## aqueous [La(H3SiO4)2(H2O)6]⁺, square antiprismatic, singlet, ligand bound by 2 O, protonated at O ×6; ligand, in any protonation state: silicate
B3LYP-D4/C-PCM with 12 explicit outer waters results
average La–O(ligand) bond length: 2.517 Å
mean bond length ⟨La–Ow⟩: 2.696 Å
number of hydrogen bonds donated to outer-sphere water molecules: 12
number of hydrogen bonds donated to the solute by outer-shell water molecules: 9